substrate-free Hf0.5Zr0.5O2 film with a thickness of 6 cation layers, cut parallel to the (001) plane of the polar Pca21 crystal, polar axis c, Hf and Zr in alternate planes, 1×2 cell, with 2 × (OH⁻ added on the positive face and H⁺ added on the negative face), doped with 2 Gd for Hf and 1 O vacancy per 53 Å² cell, dopants in the outermost cation layer at the polarization's negative face by r2SCAN on r2SCAN+rVV10 geometries (remark: the same calculation in r2SCAN+rVV10 missed its lab check; the doped film is only metastable with the dopants in the middle) → segregation energy referenced to dopants in the middle of the film (negative when segregation is favored) -0.524 eV per Gd